Formula	Symmetry	System	Functional	Remark	Result
bare, unpassivated (001) surface of the monoclinic polymorph of HfO₂	-	O atom (bonded to C, and to Hf of the surface) of intact adsorbed CO2, adsorbed at an areal density of 0.95/nm²	r²SCAN on r²SCAN+rVV10 geometries	the surface is metastable, as it has a lower form	net Bader charge of the oxygen atom in the ground state -1.23 e; Bader charge of O with the core hole (hole charge included) -0.70 e; screening electrons gained by the adsorbate with the core hole (Bader count, which overstates charge transfer) 0.37
bixbyite In₂O₃	Ia3̄, #206	magnesium–vacancy complex (Mg_{In}–V_{In}), lowest-energy configuration for each charge state	DFT-HSE06	the supercell may bias an open shell's anisotropy; not checked against measurements	change in defect formation energy at -1.5% volumetric strain under hydrostatic deformation, charge state 0 1 meV; change in defect formation energy at +1.5% volumetric strain under hydrostatic deformation, charge state 0 -26 meV; formation energy shift for q = 0 under -2% in-plane biaxial strain on (001), energetically preferred orientation -158 meV; formation energy shift for q = 0 under +2% in-plane biaxial strain on (001), energetically preferred orientation -147 meV; change in defect formation energy at -1% strain under uniaxial stress along [110] for charge state 0, most favorable orientation -28 meV; change in defect formation energy at +1% strain under uniaxial stress along [110] for charge state 0, most favorable orientation -55 meV
HF₂⁻-driven scission of the Ge–O bond of Ge(GeH₃)(OH)₂–OGeH₃, a cluster model of native germanium oxide, in aqueous solution	-	extra explicit waters: 3, etchant: 1 M, mechanism: associative	ωB97M-V/C-PCM//B3LYP-D4	this method missed its lab check	G_rel of the reactant complex (RC) at 25 °C, with the infinitely separated reactants set to zero 14.7 kJ mol⁻¹; Gibbs free energy change at 25 °C from the separated reactants to transition state 1 (Ge-F bond-forming step) 33.1 kJ mol⁻¹; G_rel of the intermediate (adduct, 25 °C, separated reactants as reference) 22.1 kJ mol⁻¹; G_rel of transition state 2 (H transfer and Ge–O bond rupture, 25 °C, zero at the isolated reactants) 41.9 kJ mol⁻¹; free energy of the product complex with respect to the isolated reactants at 25 °C 27.0 kJ mol⁻¹
clean (0001) surface of cobalt	-	I atom (bonded to Hf, and to 2 Co of the surface; one of 3 alike) of intact adsorbed HfI4, adsorbed at an areal density of 1.19/nm²	r²SCAN on r²SCAN+rVV10 geometries	-	net Bader charge of the iodine atom in the ground state -0.47 e; Bader charge of I with the core hole (hole charge included) -0.04 e; screening electrons gained by the adsorbate with the core hole (Bader count, which overstates charge transfer) 0.74
alpha-quartz GeO2	P3121	C migration by the vacancy mechanism, path: the lowest for long-range travel along one line, on O's site, paired with a vacancy of O, charge -2	DFT-PBEsol	a rival form or path lies close; not checked against measurements	volume of migration, defined as +∂Em/∂p 12.3 Å³; strain derivative of the migration barrier for biaxial strain in the (001) plane (tensile positive) -72 meV/%; lowest (signed) strain coefficient of the migration energy among orientations, under uniaxial tension along [100] -93 meV/%; (∂Em/∂ε)_max over orientations, uniaxial stress along [100], tension positive 36 meV/%
TaC (tantalum carbide)	Fm3̄m, #225	He at a vacancy trap on the C sublattice, He coordinated by 3 Ta and 3 C	DFT-r2SCAN	-	closest He-Ta contact 2.09 angstrom; closest He-C contact 2.48 angstrom; He–vacancy distance (vacancy on the nearest ideal C site) 0.86 angstrom
iodine loss from adsorbed SiBr₂I (SiBr₂I* → SiBr₂* + I*) on the Mo/Si-terminated (110) slab of tetragonal MoSi₂	-	-	harmonic transition-state theory on rev-vdW-DF2	this method missed its lab check on barriers; further bonds break past the saddle	log10 of the rate constant of the forward reaction in s⁻¹ at 200 °C 10.8; log10 of the rate constant of the forward reaction in s⁻¹ at 300 °C 11.1; log10 of the rate constant of the forward reaction in s⁻¹ at 400 °C 11.3; log10 of the reverse rate constant in s⁻¹ at 300 °C, per site at unit coverages 8.3
Mo((CH₃)₃CN)2(N(CH₃)₂)2* dissociating to Mo((CH₃)₃CN)2(N(CH₃)₂)* + N(CH₃)₂* on Mo(321) with θ(H) = 7.8 nm⁻²	-	in-plane cell area 1.67 nm²	harmonic transition-state theory on optB88-vdW//rev-vdW-DF2	the same calculation in rev-vdW-DF2 missed its lab check on clean surfaces' barriers; the barrier may be far too high, as the path may not begin at the reactant's lowest pose; the saddle has no imaginary mode on a rigid slab; may be too fast, as any rise to the separated fragments isn't counted	log10 of the rate constant of the forward reaction in s⁻¹ at 200 °C 6.7; log10 of the rate constant of the forward reaction in s⁻¹ at 300 °C 7.5; log10 of the rate constant of the forward reaction in s⁻¹ at 400 °C 8.1; base-10 logarithm of the reaction probability per incident gas molecule at 300 °C, if not blocked by the layer 0.0
a free-standing (101) film of 6 cation layers cut from tetragonal (P42/nmc) HfO2	-	indexed on a 3.6 × 3.6 × 5.2 Å cell, with 2 H2O taken up on each face, doped with 2 La for Hf and 1 O vacancy per 45 Å² cell, dopants in the outermost cation layer at the face with the lower vacuum level before doping	r²SCAN on r²SCAN+rVV10 geometries	the same calculation in r2SCAN+rVV10 missed its lab check; includes the doped film's leaving its phase; includes a lasting rearrangement of the host; the doped film is only metastable with the dopants in the middle	segregation energy E_seg relative to the centre of the film (negative if favourable) -0.653 eV per La
isolated V adatom on Ir(111)	-	-	r²SCAN+rVV10	-	shortest distance to an Ir atom at the transition state of the lowest-barrier hop 2.22 angstrom; elevation above the unadsorbed surface's outermost atom at the activated state of the easiest hop 1.73 angstrom; atoms-in-molecules (AIM) charge at the saddle point of the minimum-barrier hop 1.08 e; absolute Hirshfeld spin moment of the adatom at the saddle point of the easiest hop 0.90 μB
TiSi (titanium silicide)	Pnma, #62	free-standing (100) slab, 1.95 nm thick,, atomic layers: 24, termination: Ti on Si (both surfaces), as-cut outer layer spacing: 0.86 Å, temperature: 300 K, current direction: [010], projection: atomic spheres	DFT-r2SCAN	very sensitive to the Fermi level	ballistic conductance projected onto layer 7 from the top (Si), normalised to the total 0.4 %; ballistic conductance projected onto layer 8 from the top (Ti), normalised to the total 6.9 %; ballistic conductance projected onto layer 9 from the top (Ti), normalised to the total 6.6 %; ballistic conductance projected onto layer 10 from the top (Si), normalised to the total 0.4 %; ballistic conductance projected onto layer 11 from the top (Si), normalised to the total 0.5 %; ballistic conductance projected onto layer 12 from the top (Ti), normalised to the total 6.5 %
W(110) slab with a p(2×1) array of O adatoms in threefold-coordinated hollows (½ monolayer)	-	O atom (in C5MoO5; bonded to C; one of 5 alike) of reacted Mo(CO)6 (split into C5MoO5 (on O) and CO (on W)), adsorbed at an areal density of 0.88/nm²	PBEsol ΔSCF on r²SCAN+rVV10 geometries	its lab check passed, but had no case like this; other products may be lower	O 1s core-level binding energy relative to EF (calibrated against one experimental peak) 532.51 eV
amorphous gallium-zinc oxide (1:1 Ga:Zn)	-	O atom (bonded to 2 Ga and 1 Zn; 2.28 Å from the defect) at an O vacancy (charge +2; the missing O was bonded to 1 Ga and 2 Zn; nearest metals Zn at 1.9 Å, Ga at 2.4 Å, Zn at 2.4 Å, Ga at 2.7 Å and Zn at 2.8 Å)	DFT-r2SCAN	such values missed their lab check; a learned potential made the glass	¹⁷O QCC (C_Q) -5.20 MHz; EFG asymmetry parameter η 0.72
(001)-oriented anatase TiO₂ after surface hydroxylation (4.7 × 10¹⁴ terminal OH groups/cm²)	-	surface Ti atom (bonded to 6 O; 1.4 Å below the adsorbate-free surface's top heavy atom) beside the adsorbed product of the step O-H* + Ti(OEt)4 → O-Ti(OEt)3* + EtOH, adsorbed at an areal density of 0.78/nm²	r²SCAN ΔSCF on r²SCAN+rVV10 geometries	its lab check passed, but had no case like this; the real surface's full reconstruction is left out; the product may have lower forms; less sure for a transition metal in a compound	Ti 2p3/2 chemical shift referenced to the substrate's own Ti 2p3/2 line -0.39 eV; initial-state contribution to the Ti 2p3/2 core-level shift relative to the substrate peak -0.58 eV; Ti 2p3/2 core-level shift from the substrate line (final-state part only) 0.19 eV
Si(110) covered with hydrogen except at the reacting site	-	band of the Ge-H stretch of GeH bonded to Ge and two Si (one mode per cell) at the reacting site before the step CH3* + H* → CH4(g) (at two bonded surface atoms (Ge-CH3 and Ge-H)), in-plane cell area of 1.3 nm²	rev-vdW-DF2	-	average bond length for the stretching mode 1.557 angstrom
bare α-Al2O3(1-102)	-	etch step PF3(g) → F (on 1 Al) + PF2 (on 2 Al and 1 O) (PF3 breaking its P-F bond), 1.22 nm² cell	RPBE//r²SCAN+rVV10	not checked against measurements; the path starts from an adduct; the saddle covers only a later part of the step	Ea from the start of the path -0.01 eV; ΔETS vs. isolated reactants -0.94 eV
Sc-substituted perovskite SrZrO₃ (1 Sc_Zr + 1 H_i per 8 f.u.)	-	most stable configuration found, fully relaxed, P1 symmetry, pseudocubic a ≤ b ≤ c	DFT (LDA)	the same calculation in r2SCAN+rVV10 missed its lab check; the cell is polar, so this may be a frozen ferroelectric's response	frequency of the a-polarised soft phonon 220 cm^-1; soft-mode frequency (E ∥ b) 201 cm^-1; ω_soft (E ∥ c) 225 cm^-1; ratio of the soft-mode dielectric strength to the ionic permittivity along a 0.12; relative weight of the soft mode in the phonon part of the permittivity (E ∥ b) 0.12; relative weight of the soft mode in the phonon part of the permittivity (E ∥ c) 0.10
EtOH adsorbed on bare Ge(111), with adatoms and rest atoms (2×2)	-	adsorbed without dissociation, 0.60/nm²	r²SCAN+rVV10	-	shortest non-bonded adsorbate O to surface Ge distance 2.61 angstrom; largest adsorption-induced change in O-H bond length 0.013 angstrom; largest adsorption-induced change in C-O bond length 0.010 angstrom
interstitial hydrogen close to the interface between SiO₂ and GaN(11̄00)	-	5.3 Å deep on the GaN side of interface 1, q = +1 bonds to 1 N, q = -1 bonds to 3 Ga	DFT-HSE06	one site in one model; shallow levels aren't counted; its depth differs with its charge	stable charge state at the VBM of GaN 1 e; equilibrium charge state with EF at the conduction band edge of GaN -1 e
F-terminated α-quartz SiO₂(0001) (9.7 F/nm²)	-	etch step (*O)2SiF2 + H(g) → (*O)SiHF2 + *O• (H• breaking the Si-O back bond, from the Si side), simulation cell of 1.44 nm²	rev-vdW-DF2//r²SCAN+rVV10	r2SCAN+rVV10 missed its lab check on barriers; a lower path may exist; semilocal DFT tends to lower or remove radicals' barriers	E_act (adsorbed reactants → TS) 1.92 eV; ΔETS vs. isolated reactants 1.85 eV; back-reaction barrier 0.19 eV; overall Ea (max. rise from any state to a later state) 1.92 eV
Br solute atom at the Σ3 (111) symmetric tilt grain boundary about [11̄0] in fcc Cu	-	Γ = 1/0.66 atoms/nm²	DFT-r2SCAN	not checked against measurements	solute segregation energy at the fracture surface, lowest-energy site of both surfaces, relative to a substitutional site in bulk Cu (negative means attraction to the surface) -4.23 eV
TiTaN₂ (titanium tantalum nitride)	I4₁/amd, #141	F at a vacancy trap on the Ti sublattice, F next to 6 N, 2 Ta and 1 Ti, vacancy formation included, F from F₂ gas, removed Ti referenced to the pure element	r²SCAN+rVV10 on rescaled r²SCAN geometries	not checked against measurements; the real crystal is probably full of vacancies, unlike this ideal one	energy of solution ΔE_sol (ZPE not included) 0.66 eV; dissolution energy with r2SCAN zero-point correction 0.70 eV
Ta₂N (tantalum nitride)	P3̄m1, #164	suspended 0.79 nm diameter [0001]-oriented nanowire, 18 atoms per unit cell, composition Ta₁₂N₆	DFT-r2SCAN	-	bond deficit of the ideal cut normalised to the bulk bond count (r_cut = 2.61 Å) 28 %; fraction of undercoordinated atoms in the ideal bulk-cut structure 67 %
amorphous In-Ga-Zn oxide (In:Ga:Zn = 1:1:4)	-	O atom (bonded to 2 Ga and 1 Zn; 2.78 Å from the defect) at interstitial H (charge -1; as a hydroxyl; nearest metals Zn at 2.3 Å, Zn at 2.5 Å, Zn at 2.5 Å, Zn at 2.6 Å and Ga at 2.9 Å)	DFT-r2SCAN	such values missed their lab check; a learned potential made the glass; it may ionize in a larger cell; metals trap two of the electrons, and in HSE06 such forms are almost never as stable as charge +1; includes a lasting rearrangement of the glass	¹⁷O QCC (C_Q) 5.36 MHz; EFG asymmetry parameter η 0.36
reaction Ru(PhEt)(chd)* → Ru(cyclo[C(CH2CH2)CHCHCHCHCH])(chd)* + H* on Ru(10-15) precovered with 5.9 NH per nm²	-	1.69 nm² cell, PhEt: ethylbenzene, chd: 1,3-cyclohexadiene	harmonic transition-state theory on optB88-vdW//rev-vdW-DF2	the same calculation in rev-vdW-DF2 missed its lab check on clean surfaces' barriers; the layer rearranges into a higher form than its reference, and a lower one may exist; the search may have missed a lower arrangement of the layer; may be too fast, as any rise to the separated fragments isn't counted	base-10 logarithm of the reaction probability per incident gas molecule at 300 °C, if not blocked by the layer 0.0
bilayer of ZrSSe (S-Zr-Se from the bottom) sliding from AbC AcB to AbC BaC stacking	-	site order: bottom to top, uppercase = anion	r²SCAN+rVV10	-	lattice constant set equal to that of the freestanding monolayer 3.733 angstrom
clean Si0.25Ge0.75(001)-2×1	-	band of the Si-H stretch of SiH2 bonded to C and Si (2 modes per cell) at the reacting site after the step SiH3CH3(g) → SiH2CH3* + H* (at the two atoms of one dimer (bare Si and bare Si)), 2.5 nm² cell	DFT-PBEsol	the product may have lower forms	average bond length for the stretching mode 1.503 angstrom
dissociation of adsorbed AlH(CH₃)₂ into adsorbed AlH(CH₃) and CH₃ on the Al/Rh-terminated RhAl(110) surface bearing 11.9 F atoms per nm²	-	in-plane cell area 1.01 nm²	harmonic transition-state theory on rev-vdW-DF2	this method missed its lab check on clean surfaces' barriers; the surface itself rearranges; an adsorbed state may be short-lived; it may split as it lands; the layer has a lower arrangement that the search missed; may include a further rebuilding of the surface; may be too fast, as any rise to the separated fragments isn't counted	log10 of the rate constant of the forward reaction in s⁻¹ at 200 °C 10.8; log10 of the rate constant of the forward reaction in s⁻¹ at 300 °C 11.2; log10 of the rate constant of the forward reaction in s⁻¹ at 400 °C 11.5
cubic AsB	F4̄3m, #216	vacancy-mediated silicon diffusion on the boron sublattice, path: the lowest for long-range travel, charge -2	DFT-HSE06	not checked against measurements	migration barrier 3.79 eV; volume of migration, defined as +∂Em/∂p 2.1 Å³; dE_m/dε for in-plane biaxial strain, (001) plane (ε > 0 in tension, min. over orientations) -107 meV/%; strain derivative of the migration barrier for biaxial strain in the (001) plane (tensile positive), maximum over orientations 84 meV/%; lowest (signed) strain coefficient of the migration energy among orientations, under uniaxial tension along [110] -58 meV/%; (∂Em/∂ε)_max over orientations, uniaxial stress along [110], tension positive 67 meV/%
fluorite CaF₂	-	yttrium–fluorine complex (Y_{Ca}–Fᵢ), lowest-energy configuration for each charge state	DFT-HSE06	not checked against measurements	ΔV_rel (q = +1, EF = EV) 6.8 Å³; relaxation volume in charge state +1 with the Fermi level at the conduction band minimum 19.0 Å³
one zirconium atom on an unsupported, defect-free monolayer of GaSe	-	-	HSE06+rVV10 on r²SCAN+rVV10 geometries	not checked against measurements; the atom pulls one of the sheet's from its place	ΔE‡ for passage through the sheet, relative to the landing site 2.02 eV
beta-Ga2O3	C2/m	Ca on Ga's site next to a vacancy of O, charge +2, spin 1/2, on the Ga site with 4 O at a mean 1.84 Å and the O site with 3 Ga at a mean 1.91 Å, about C1 symmetry, nucleus: Ga with 4 O at 1.82 to 1.85 Å, 3.33 Å from the atom with the most spin	DFT-HSE06	the isotropic part lacks core polarization	⁶⁹Ga isotropic hyperfine coupling -14.0 MHz; ⁶⁹Ga anisotropic hyperfine parameter b (A∥ = a + 2b) 0.47 MHz